{"compound": "MnGa3", "space_group": "Pm-3m", "system": "double counting: fixed, bands: pbesol, kelvin: 600", "method": "PBEsol+DMFT at 600 K with a fixed double counting, paramagnetic", "gap in the paramagnetic DMFT spectral function [eV]": 0.0, "largest PM-state long-lived site magnetic moment along one axis calculated with DMFT [μB]": 3.30, "largest equal-time local moment along one axis in DMFT [μB]": 3.46}
{"compound": "α-Si3N4", "space_group": "P31c", "method": "r2SCAN", "ΔEf [eV atom⁻¹]": -1.28, "lab value": "formation enthalpy -828.9 kJ/mol (α)"}
{"compound": "KLi2As", "space_group": "Pmmn", "method": "an optimally tuned hybrid with spin-orbit coupling", "calculated band gap Eg [eV]": 1.90}
{"compound": "zincblende InAs", "space_group": "F-43m", "method": "r2SCAN", "shear modulus μ [GPa]": 29, "modulus of elasticity in tension [GPa]": 74, "lab value": "shear modulus 30.5 GPa (isotropic average), Young's modulus 74 GPa"}
{"compound": "NiVO4", "space_group": "C2/m", "method": "HSE06", "calculated band gap Eg [eV]": 1.53}
{"compound": "GaSiO3", "space_group": "P-31m", "method": "HSE06", "calculated band gap Eg [eV]": 5.25}
{"compound": "ZrCrMn", "space_group": "Pm", "system": "(010) surface", "method": "r2SCAN", "surface energy γ [J/m2]": 1.95}
{"compound": "Co4AlGe3", "space_group": "R3", "system": "(01-12)-oriented surface", "method": "r2SCAN", "surface energy γ [J/m2]": 1.56}